When YbAu$_3$B$_2$ (P6/mmm, hexagonal) is calculated with PBEsol (remark: doubtful: two programs disagree under PBEsol), the E$_f$ is 0.1 eV per atom.
When ZnIn$_2$GeO$_6$ (R3, rhombohedral) is calculated with LDA, the calculated bandgap is 1.4 eV.